DFT results

* InGa3Al3As7 (space group Cm, #8): PET-OMAD-S (machine-learned potential) volume 24 Å³ per atom
* WGeSi (space group I4mm, #107): RPBE volume 15 Å³ per atom